[r2SCAN+rVV10] SiO₂ glass with six Si atoms per OH group (represented by Si₃₆O₇₅H₆), reaction Si-OH + CH3OH → Si-OCH3 + H2O of one molecule with one Si-OH bond, at one 1.61 Å bond picked as typical, with the attacked Si bonded to 4 O, and the leaving O to 1 H and 1 Si at an angle of 127° to the bond, with the molecule beside it, before it reacts (remark: the glass is a bond-switching model): distance between the attacked Si and the leaving O = 1.61 Å, Si···O separation of the attacked centre and the guest molecule's O = 3.57 Å, distance between the O of the molecule and the transferred H = 0.97 Å, O(leaving)–H(transferred) distance = 3.98 Å